Q: What does optB88-vdW give for Ba2Bi2O2S3 (C2/m) (-1.5% biaxial strain in the (100) plane)?
A: The cell volume per atom is 25.2 Å^3/atom.

Q: What does PET-OMAD-S (machine-learned potential) give for CuPt-ordered GaP0.5As0.5 (R3m)?
A: The Hill-averaged shear modulus GH is 41.01 GPa, the Young's modulus (Voigt–Reuss–Hill average) is 103.3 GPa, the elastic stiffness coefficient c11 is 134.6 GPa, the elastic stiffness coefficient c12 is 44.85 GPa, the elastic stiffness coefficient c13 is 35.38 GPa and the elastic stiffness coefficient c33 is 142.9 GPa.

Q: What does r2SCAN give for YNiHgSi2 (I-4m2) (remark: without LO-TO splitting)?
A: The highest Γ-point phonon frequency is 477 cm^-1.

Q: What does PBEsol give for Cu2CdSiSSe3 (Cm)?
A: The calculated Eg is 0.51 eV.

Q: What does PBEsol give for Nb3Mo5 (Amm2)?
A: The bulk modulus B is 243 GPa.

Q: What does r2SCAN give for CsRb2BiF6 (R3) (-0.5% biaxial strain in the (0001) plane)?
A: The energy relative to the unstrained structure is 0.174 meV per atom and the average of the two in-plane principal stresses (tension taken as positive) is -0.229 GPa.

Task: estimate the PET-OMAD-S (machine-learned potential) result for GaSc3N3As (P3m1) (remark: doubtful: it relaxed to a cell whose proportions differ from the given one's by over 8%).
Answer: ΔEf -1.09 eV/atom

Q: What does PBEsol give for LiTaRuPb (F-43m)?
A: The ΔEf is -0.06 eV/atom.